According to HISS, the monoclinic Ag2Cr2S6Sb (010) surface (C2/m, monoclinic) (10.7 Å thick film) has a computed band gap of 0.98 eV.